Calculated properties

## Zr3Rh2Pt (P4/mmm)
r2SCAN+SOC results
remark: doubtful
density of electronic states g(E) within roughly 0.2 eV on either side of the Fermi level: 0.980 states/eV per atom

## ordered Zn0.8Hg0.2S0.8Te0.2 (Cm, No. 8)
MS1 results
hole effective mass mh* harmonically averaged over directions: 0.442 m₀

## TiSiC2 (P63mc, No. 186)
PET-OMat-S (machine-learned potential) results
c44: 41.78 GPa
polycrystalline Poisson's ratio ν (Hill average): 0.310
speed of sound (longitudinal, polycrystalline): 8.860 km/s
polycrystalline shear wave velocity: 4.645 km/s
Debye temperature from elastic constants: 677.0 K

## Ti3Ni5 (Cmmm, No. 65)
MACE-MPA-0 (machine-learned potential) results
remark: doubtful: it relaxed to a cell whose proportions differ from the given one's by over 8%
polycrystalline shear modulus in the Voigt-Reuss-Hill approximation: 40.35 GPa
Young's modulus (Voigt–Reuss–Hill average): 111.2 GPa
polycrystalline Poisson's ratio ν (Hill average): 0.378
speed of sound (longitudinal, polycrystalline): 5.362 km/s
polycrystalline shear wave velocity: 2.375 km/s
Debye temperature from elastic constants: 342.2 K